| Compound | Symmetry | Method | Remark | ΔH_mix relative to RbTaSCl₄ (C2) and RbTaSI₄ (C2) [meV atom⁻¹] |
|---|---|---|---|---|
| TaRbSI₂Cl₂ | #5 | r2SCAN meta-GGA | doubtful: the cell and its end members may not have kept one structure | 11.77 |